Computed values

## trigonal Rb2LiRhBr6(10-10) surface (P-3m1, no. 164), 18.9 Å thick film
PET-MAD-S 1.6 (machine-learned potential) results
surface energy: 0.13 J/m²

## trigonal RhPd2In6(10-10) surface (P-3m1, no. 164), 7.8 Å thick film
WC results
remark: doubtful: it includes the strain energy of another functional's geometry
surface energy: 1.10 J/m²

## monoclinic Ca2Pt2In(100) surface (C2/c, no. 15), 9.7 Å thick film
GGA-PBEsol results
surface energy: 1.12 J/m²

## orthorhombic TiRh5(100) surface (Cmmm, no. 65), 3.8 Å thick film
PET-OMAD-S (machine-learned potential) results
surface energy: 2.50 J/m²

## orthorhombic HfSbTe(100) surface (Immm, no. 71), 5.8 Å thick film
r2SCAN+rVV10 results
remark: doubtful: it includes the strain energy of another functional's geometry
surface energy: 1.16 J/m²

## tetragonal CaNi2Ga2(100) surface (P4/nmm, no. 129), 4.1 Å thick film
mBEEF results
remark: doubtful: it includes the strain energy of another functional's geometry
surface energy: 1.06 J/m²

## Ti10Sn7 (P-31m), (10-11) surface, 8.7 Å film
LDA results
remark: doubtful: it includes the strain energy of another functional's geometry
surface energy: 1.64 J/m²

## Au2Sn (I4/mmm), (101) surface, 17.0 Å film
LDA results
remark: doubtful: it includes the strain energy of another functional's geometry
surface energy: 0.84 J/m²

## tetragonal KBH4(001) surface (P42/nmc, no. 137), 9.8 Å thick film
GGA-PBEsol results
surface energy: 0.12 J/m²

## monoclinic ScAu8Ag2(100) surface (C2/m, no. 12), 14.3 Å thick film
PET-MAD-S 1.6 (machine-learned potential) results
surface energy: 1.02 J/m²

## Pt2NiAg (R-3m), (11-20) surface, 6.8 Å film
EAM (force field) results
surface energy: 2.13 J/m²

## Sr2P2O7 (C2/m), (110) surface, 5.7 Å film
vdW-DF-C09 results
remark: doubtful: it includes the strain energy of another functional's geometry
surface energy: 0.94 J/m²